Computed values

Calculations on the (100) surface of zinc metasilicate [C2/m, no. 12] (5.9 Å thick film) with PBEsol+D3(BJ) yield an electron affinity (EA) of 4.31 eV. Calculations on the (010) surface of MgSb$_2$Si [Pna2$_1$, no. 33] (13.5 Å thick film) with r2SCAN yield an electron affinity (EA) of 4.14 eV. With HSE06@PBE, we obtain for the (100) surface of GeSiO4 [Cmmm] (9.2 Å film) an electron affinity (EA) of 4.97 eV. Calculations on the (010) surface of yttrium niobate [P2/c, no. 13] (10.8 Å thick film) with PBE0@PBE yield an electron affinity (EA) of 2.71 eV.